Simulation summary

r²SCAN run on Ni5NaGe3 [No. 63] finished: average volume per atom = 14.4 A^3/atom
r²SCAN run on δ-dinickel silicide finished: bulk modulus K = 218 GPa [measured: bulk modulus = 147 GPa (Pbnm, third-order Birch-Murnaghan fit to 75 GPa, X-ray diffraction)]